DFT results

formula, space group, functional, remark, ΔE relative to P1 [meV atom⁻¹]
alpha-quartz SiO2, P3221, LDA, doubtful: it includes the strain energy of another functional's geometry, -54.71